First-principles data

We ran DFT (r2SCAN) on a Zn atom (neighbours O at 1.91, 1.98, 2.00 and 2.04 Å; nearest metal Ga at 3.11 Å; 2.27 Å from the defect) at interstitial H (charge +1; as a hydroxyl; nearest metals Zn at 2.3 Å, Ga at 2.3 Å, Zn at 2.4 Å, Ga at 2.6 Å and Ga at 2.6 Å) in amorphous Ga-Zn mixed oxide with a molar Ga-to-Zn ratio of 1:1 (remark: not checked against measurements; a learned potential made the glass; without the cell's charged background, about 0.2 eV higher per unit of positive charge; with the core hole its sign may differ) and found that its initial-state Zn 1s core-level binding energy shift relative to the Zn average in the defect-free film is 0.09 eV and its initial-state contribution to the Zn 1s binding energy shift, referenced to the same atom with no defect present is 0.38 eV.
We ran DFT (r2SCAN) on a Zn atom (bonded to 4 O; 3.43 Å from the defect) at interstitial H (charge -1; as a hydroxyl; nearest metals Zn at 2.5 Å, Zn at 2.7 Å, In at 2.8 Å, Zn at 2.8 Å and In at 3.1 Å) in amorphous In-Zn mixed oxide with a molar In-to-Zn ratio of 1:2 (remark: not checked against measurements; a learned potential made the glass; it may ionize in a larger cell; metals trap two of the electrons, and in HSE06 such forms are almost never as stable as charge +1; includes a lasting rearrangement of the glass; without the cell's charged background, about 0.2 eV higher per unit of positive charge; with the core hole its sign may differ) and found that its initial-state Zn 1s core-level binding energy shift relative to the Zn average in the defect-free film is -0.01 eV and its initial-state contribution to the Zn 1s binding energy shift, referenced to the same atom with no defect present is 0.10 eV.
We ran DFT (r2SCAN) on a Zn atom (bonded to 4 O; 3.80 Å from the defect) at an O vacancy holding two H (charge 0; as two H on metals; the missing O was bonded to 4 Zn; nearest metals Zn at 1.7 Å, Zn at 2.0 Å, Zn at 2.1 Å, Zn at 2.6 Å and In at 3.1 Å) in amorphous In-Zn mixed oxide with a molar In-to-Zn ratio of 1:5 (remark: not checked against measurements; a learned potential made the glass; with the core hole its sign may differ) and found that its initial-state Zn 1s core-level binding energy shift relative to the Zn average in the defect-free film is 0.55 eV and its initial-state contribution to the Zn 1s binding energy shift, referenced to the same atom with no defect present is -0.01 eV.
When a Zn atom (bonded to 4 O; 3.12 Å from the defect) at an O vacancy holding one H (charge -1; as H on metal; the missing O was bonded to 1 In and 3 Zn; nearest metals Zn at 1.5 Å, Zn at 1.9 Å, In at 2.2 Å, Zn at 2.7 Å and Zn at 2.9 Å) in amorphous In-Zn mixed oxide with a molar In-to-Zn ratio of 1:3 is calculated with DFT (r2SCAN) (remark: not checked against measurements; a learned potential made the glass; it may ionize in a larger cell; metals trap two of the electrons, and in HSE06 such forms are almost never as stable as charge +1; without the cell's charged background, about 0.2 eV higher per unit of positive charge; with the core hole its sign may differ), the initial-state Zn 1s core-level binding energy shift relative to the Zn average in the defect-free film is -0.06 eV and the initial-state contribution to the Zn 1s binding energy shift, referenced to the same atom with no defect present is -0.32 eV.
We ran DFT (r2SCAN) on a Zn atom (with a share of the trapped electrons; neighbours O at 1.97, 2.00 and 2.03 Å; nearest metal Ga at 2.37 Å; 2.61 Å from the defect) at interstitial H (charge -1; as a hydroxyl; nearest metals Zn at 2.4 Å, Zn at 2.5 Å, Zn at 2.6 Å, Zn at 2.6 Å and Ga at 3.2 Å) in amorphous Ga-Zn mixed oxide with a molar Ga-to-Zn ratio of 1:2 (remark: not checked against measurements; a learned potential made the glass; metals trap two of the electrons, and in HSE06 such forms are almost never as stable as charge +1; includes a lasting rearrangement of the glass; without the cell's charged background, about 0.2 eV higher per unit of positive charge; with the core hole its sign may differ) and found that its initial-state Zn 1s core-level binding energy shift relative to the Zn average in the defect-free film is 0.30 eV and its initial-state contribution to the Zn 1s binding energy shift, referenced to the same atom with no defect present is 0.73 eV.
We ran DFT (r2SCAN) on a Zn atom (bonded to 4 O; 3.69 Å from the defect) at an O vacancy (charge +2; the missing O was bonded to 2 In and 1 Ga; nearest metals Ga at 2.3 Å, In at 2.5 Å, Zn at 2.6 Å, In at 2.9 Å and Zn at 3.2 Å) in amorphous InGaZnO4 (cooled at 3 K/ps) (remark: not checked against measurements; a learned potential made the glass; includes a lasting rearrangement of the glass; without the cell's charged background, about 0.2 eV higher per unit of positive charge; with the core hole its sign may differ) and found that its initial-state Zn 1s core-level binding energy shift relative to the Zn average in the defect-free film is -0.04 eV and its initial-state contribution to the Zn 1s binding energy shift, referenced to the same atom with no defect present is 0.15 eV.
When a Zn atom (bonded to 4 O; 3.98 Å from the defect) at an O vacancy holding one H (charge +1; as H on metal; the missing O was bonded to 2 Ga and 1 Zn; nearest metals Ga at 1.7 Å, Zn at 1.8 Å, Ga at 3.0 Å, Zn at 3.3 Å and Ga at 3.5 Å) in amorphous Ga-Zn oxide (Ga:Zn = 2:1) is calculated with DFT (r2SCAN) (remark: not checked against measurements; a learned potential made the glass; without the cell's charged background, about 0.2 eV higher per unit of positive charge; with the core hole its sign may differ), the initial-state Zn 1s core-level binding energy shift relative to the Zn average in the defect-free film is -0.54 eV and the initial-state contribution to the Zn 1s binding energy shift, referenced to the same atom with no defect present is -0.17 eV.
When a Zn atom (with a share of the trapped electrons; neighbours O at 1.95, 1.97 and 2.12 Å; nearest metal Zn at 2.60 Å; 1.74 Å from the defect) at an O vacancy (charge 0; the missing O was bonded to 4 Zn; nearest metals Zn at 1.5 Å, Zn at 1.6 Å, Zn at 1.7 Å, Zn at 2.9 Å and Zn at 3.2 Å) in amorphous multicomponent oxide with In, Ga and Zn cations in a mole ratio of 5:1:6 is calculated with DFT (r2SCAN) (remark: not checked against measurements; a learned potential made the glass; with the core hole its sign may differ), the initial-state Zn 1s core-level binding energy shift relative to the Zn average in the defect-free film is 0.54 eV and the initial-state contribution to the Zn 1s binding energy shift, referenced to the same atom with no defect present is 0.91 eV.
When a Zn atom (neighbours O at 1.93, 2.01, 2.04, 2.16 and 2.26 Å; nearest metal Zn at 2.84 Å; 2.36 Å from the defect) at interstitial H (charge +1; as a hydroxyl; nearest metals Zn at 2.4 Å, In at 2.6 Å, Zn at 2.7 Å, In at 2.7 Å and In at 2.8 Å) in amorphous In-Zn mixed oxide with a molar In-to-Zn ratio of 5:1 is calculated with DFT (r2SCAN) (remark: not checked against measurements; a learned potential made the glass; without the cell's charged background, about 0.2 eV higher per unit of positive charge; with the core hole its sign may differ), the initial-state Zn 1s core-level binding energy shift relative to the Zn average in the defect-free film is 0.23 eV and the initial-state contribution to the Zn 1s binding energy shift, referenced to the same atom with no defect present is 0.39 eV.
We ran DFT (r2SCAN) on a Zn atom (bonded to 4 O; 3.15 Å from the defect) at an O vacancy holding one H (charge -1; as H on metal; the missing O was bonded to 2 Ga and 2 Zn; nearest metals Zn at 1.3 Å, Ga at 1.9 Å, Ga at 2.4 Å, Zn at 2.5 Å and Zn at 2.9 Å) in amorphous multicomponent oxide with In, Ga and Zn cations in a mole ratio of 1:1:4 (remark: not checked against measurements; a learned potential made the glass; metals trap two of the electrons, and in HSE06 such forms are almost never as stable as charge +1; without the cell's charged background, about 0.2 eV higher per unit of positive charge; with the core hole its sign may differ) and found that its initial-state Zn 1s core-level binding energy shift relative to the Zn average in the defect-free film is -0.15 eV and its initial-state contribution to the Zn 1s binding energy shift, referenced to the same atom with no defect present is -0.04 eV.